Bi_5 on clean InP(110), energetically best arrangement flat on the substrate | r²SCAN+rVV10 (remark: may include a change of the surface itself) | minimum Bi-Bi interatomic distance in the cluster: 3.06 Å | shortest interatomic distance to P in the surface: 2.62 Å | net Bader charge of the cluster: 0.54 e | ms of the cluster (Hirshfeld, net): 0.9 Bohr magnetons | adhesion energy from a single-point free-cluster reference at the supported geometry (positive if bound): 7.36 eV
the (0001) surface of wurtzite (P63mc) GaN, with water at a chemical potential of -1.0 eV from a free molecule's energy at 0 K, lowest termination found, mean of both sides, with OH⁻ added on the polarization's positive face and H⁺ added on its negative one | r²SCAN+rVV10 (remark: this method missed its lab check) | surface energy per unit area: 1.01 J/m²
amorphous gallium zinc oxide with an atomic Ga:Zn ratio of 1:5, Zn atom (bonded to 4 O; 2.80 Å from the defect) at an O vacancy (charge +2; the missing O was bonded to 1 Ga and 3 Zn; nearest metals Zn at 2.2 Å, Zn at 2.4 Å, Zn at 2.8 Å, Ga at 2.9 Å and Ga at 3.1 Å) | HSE06 on r²SCAN geometries (remark: such values missed their lab check; a learned potential made the glass; includes a lasting rearrangement of the glass) | ⁶⁷Zn quadrupole coupling constant (C_Q): 12.9 MHz
hexagonal MoTe₂ (2H, P63/mmc) with 6.25% N occupancy of the Te site (1.6×10²¹ N atoms/cm³), bulk layered host at its undoped r2SCAN+rVV10 lattice constants, regularly spaced neutral dopants, without spin-orbit effects | LAK on r²SCAN+rVV10 geometries (remark: not checked against measurements) | calculated energy gap change due to doping, between the band edges of host character: 0.486 eV
V_O with 2 N substituting for 2 adjacent O, near the amorphous HfO₂/amorphous In₂O₃ interface, z = 2.4 Å into amorphous In₂O₃, with z = 0 at interface 1 | TASK (remark: one site in one model; the glass itself may hold the carrier; the defect moves or rebonds away from this site; includes a wider rearrangement of the stack; an unsure charge correction; the same calculation in HSE06 missed its lab check) | (+5/0) charge transition level above the a-In₂O₃ VBM: 1.27 eV
intermediate of the gas-phase reaction RuCp2 + Si(NH2)(OSiH3)3 → Ru(NH2)Cp + Si(OSiH3)3(cyclo[CHCHCHCHCH]), singlet, with both the old and the new bonds; second reactant: a molecular model of an amino group on oxide; surface modeled: silicon oxynitride | r²SCAN-D4//ωB97X-D3(BJ) (remark: not checked against measurements) | H(298 K) − ΣH(free reactants, 298 K): 153.8 kJ/mol
bare (111)-oriented iridium surface, surface Ir atom (bonded to 9 Ir, and to C of the adsorbate; 0.1 Å above the adsorbate-free surface's top heavy atom; one of 3 alike) beside intact adsorbed Ir(acac)3, surface coverage 0.63 nm⁻² | RPBE ΔSCF on r²SCAN+rVV10 geometries (remark: its lab check passed, but had no case like this) | Ir 4f7/2 BE (vs. EF, one-point calibration to experiment): 60.43 eV | Ir 4f7/2 core-level shift with respect to the substrate line: -0.38 eV
RuO₂ in P4₂/mnm, #136, V_Ru–C complex, vacancy creation plus C insertion beside 3 O, CH₄ dissociating to supply C and give off H₂, removed Ru at the pure element's chemical potential | PBEsol on rescaled r²SCAN geometries (remark: not checked against measurements; run without spin, though r2SCAN would give the crystal moments) | heat of solution without zero-point correction: 3.30 eV | impurity solution energy after r2SCAN zero-point correction: 2.83 eV
bare (11̄02) surface of α-Al₂O₃, recoil ejection of O from the surface, 13.66 eV O recoil perpendicular to and away from the surface, site 0.92 Å below the outermost atom, 4 O–Al surface bonds, cell area 1.22 nm², 0 K, one run | r²SCAN molecular dynamics | net upward shift of the oxygen atom 42.47 fs into the trajectory: 3.56 Å | net upward shift of the oxygen atom 54.51 fs into the trajectory: 4.08 Å | net upward shift of the oxygen atom 67 fs into the trajectory: 4.52 Å | net upward shift of the oxygen atom 84.7 fs into the trajectory: 5.01 Å | net upward shift of the oxygen atom 105.7 fs into the trajectory: 5.50 Å
gaseous Pd(acac)2, name: bis(acetylacetonato)palladium | binary-encounter-Bethe (BEB) theory on G0W0 levels//ωB97X-D3(BJ) (remark: not checked against measurements) | total electron-impact ionization cross section at 10 eV: 0.704 Å² | total electron-impact ionization cross section at 12 eV: 2.35 Å² | total electron-impact ionization cross section at 15 eV: 5.83 Å² | total electron-impact ionization cross section at 20 eV: 13.9 Å² | total electron-impact ionization cross section at 30 eV: 25.7 Å² | total electron-impact ionization cross section at 50 eV: 36.0 Å²
bare monoclinic HfO2(-111), C atom (in C2H6N; bonded to 3 H and N; one of 2 alike) of the adsorbed product of the step Hf(NMe2)4 → Hf(NMe2)3* + NMe2*, coverage 0.76 per nm² | PBEsol ΔSCF on r²SCAN+rVV10 geometries (remark: not checked against measurements; the product may have lower forms) | core-level shift of C 1s, referenced to C bonded to 3 H and N in isolated Hf(NMe2)4, mean of 8 such atoms: -0.99 eV
AlN, Ge-B pair (GeAl–BAl), charge 0, spin 1/2, about C1 symmetry, nucleus: Al with 4 N at 1.88 to 1.90 Å, 6.12 Å from the atom with the most spin | hybrid DFT (HSE06) (remark: this charge is never the stable one) | ²⁷Al nuclear quadrupole coupling constant (NQCC): 2.18 MHz | η_EFG: 0.55 | Voronoi spin population of the atom: 0.012 electrons | net s-electron spin within the atom's projector augmented-wave sphere: 0.004 electrons | p-orbital spin population in the atom's PAW sphere: 0.003 electrons
reaction Ni(CH2CHCH2)(Cp)* + H* → Ni(CH2CHCH2)* + CpH* on Al-terminated NiAl(100) | RPBE//rev-vdW-DF2 (remark: only an estimate, as no saddle converged) | activation barrier from reactants adsorbed at infinite separation: 0.77 eV
α-quartz SiO₂ in P3₂21, #154, C-As pair (CO–AsSi), μ_tot(q = +1) = 0 μB, μ_tot(q = 0) = 1 μB | hybrid DFT (HSE06) (remark: it has rearranged away from the named sites; the same atoms are lower as another defect) | (0/+) thermodynamic transition level above the valence band edge: 3.00 eV | (0/+) thermodynamic transition level below the conduction band edge: 4.82 eV
amorphous phase of In-Ga-Zn-O with 2:1:3 cation stoichiometry, O atom (bonded to 3 In; to 3 In and 1 Zn without the defect; 2.41 Å from the defect) at an O vacancy with one H 3.6 Å away (charge -1; as H on metal; the missing O was bonded to 1 In, 2 Ga and 1 Zn; the metals nearest to the vacant site are Ga at 1.3 Å, In at 1.7 Å, Zn at 2.7 Å, Ga at 3.1 Å and Zn at 3.3 Å) | LAK on r²SCAN geometries (remark: such values missed their lab check; a learned potential made the glass; metals trap two of the electrons, and in HSE06 such forms are almost never as stable as charge +1; the sign means little, as η is near 1) | ¹⁷O quadrupole coupling C_Q (eQV_zz/h): -3.85 MHz
the gas-phase dissociation Zr(OMe)3(OSiMe3) → Zr(OMe)3 + OSiMe3 | ωB97M-V//ωB97X-D3(BJ) (remark: not checked against measurements) | bond strength (BDE, 0 K): 5.68 eV
BAs (F-43m) with Si on 3.12% of the As sites (1.1×10²¹ cm⁻³), periodic array of neutral dopants, at the undoped r2SCAN lattice, site symmetry -43m | DFT (r2SCAN) (remark: not checked against measurements) | ⟨dNN⟩ around Si: 2.036 Å | displacement of the Si atom from its ideal lattice site: 0.00 Å | average nearest-neighbor distance of the replaced atom in the undoped crystal: 2.072 Å
monoclinic ZrO2 in P21/c, N on O's site next to N on O's site, charge +1, spin 1/2, on the O site with 3 Zr at a mean 2.09 Å and the O site with 3 Zr at a mean 2.09 Å, about C1 symmetry, nucleus: N with 1 N at 1.35 Å and 3 Zr at 2.21 to 2.22 Å, part of the defect, 1.35 Å from the atom with the most spin | PBEsol on HSE06 geometries | isotropic part of the nitrogen-14 hyperfine tensor: 1.90 MHz | ¹⁴N anisotropic hyperfine constant b (A∥ = a + 2b): 13.0 MHz | Voronoi spin population of the atom: 0.260 electrons
amorphous TeO2, reaction Te-O + HF → Te-F + H-O of one molecule with one Te-O bond, at one 1.89 Å bond picked for a low transition state, with the attacked Te bonded to 4 O, and the leaving O to 2 Te at an angle of 107° to the bond, with the molecule beside it, before it reacts | r²SCAN+rVV10 (remark: a learned potential made the glass) | Te···O separation of the attacked centre and the leaving atom: 1.89 Å | Te(attacked)–F(molecule) distance: 2.74 Å | r(F_mol···H_transferred): 1.18 Å | separation between the departing oxygen and the hydrogen being transferred: 3.70 Å
amorphous indium zinc oxide with an atomic In:Zn ratio of 5:1, O atom (bonded to 3 In and 1 Zn; 3.76 Å from the defect) at an O vacancy holding two H (charge 0; as two H on metals; the missing O was bonded to 3 In; nearest metals In at 1.8 Å, In at 2.3 Å, In at 2.4 Å, In at 3.1 Å and In at 3.3 Å) | DFT (r2SCAN) (remark: such values missed their lab check; a learned potential made the glass) | ¹⁷O quadrupole coupling C_Q (eQV_zz/h): -3.98 MHz | quadrupolar asymmetry: 0.26
hydrogen-passivated germanium (110) surface outside the reaction site, reaction Si3H8(g) → Si3H7* + H* (dissociative adsorption) at two bonded surface atoms (bare Ge and bare Ge), 1.36 nm² supercell | transition-state theory on RPBE//r²SCAN+rVV10 (remark: r2SCAN+rVV10 missed its lab check on barriers; a lower path may exist) | log10 r (r in s⁻¹ per free site), from the gas phase at 1 Torr and 300 °C: -10.7 | log10 r (r in s⁻¹ per free site), from the gas phase at 1 Torr and 400 °C: -9.0 | log10 r (r in s⁻¹ per free site), from the gas phase at 1 Torr and 500 °C: -7.8
reaction Al(Me-amd)I* → Al(Me-amd)* + I* on Al-terminated Ni2Al3(10-11), Me-amd: N,N'-dimethylacetamidinate | r²SCAN+rVV10//rev-vdW-DF2 (remark: the same calculation in rev-vdW-DF2 missed its lab check) | ETS − EIS, with the adsorbed reactant as initial state: 0.52 eV
sinoite (Si₂N₂O), O-C pair (ON–CN), charge +1, spin 1/2, about C1 symmetry, nucleus: C with 3 Si at 1.79 to 1.82 Å, part of the defect and with the most spin | r²SCAN on HSE06 geometries (remark: in a test radical the isotropic part was over 25% off the all-electron value) | isotropic ¹³C hyperfine coupling constant: 112 MHz | b(¹³C) (where A∥ = a + 2b): 67.8 MHz
aqueous conversion of [Bi(SO4)(OH)(H2O)5] (distorted pentagonal bipyramidal, singlet, ligand bound by 1 sulfuryl O) to [Bi(SO4)(OH)(H2O)3] (octahedral, singlet, ligand bound by 2 sulfuryl O), balanced by liquid water; ligand, in any protonation state: sulfate | PBE0-D3(BJ)/SMD//B3LYP-D4 with no outer waters (remark: not checked against measurements) | ΔG° at 25 °C: -5.2 kJ/mol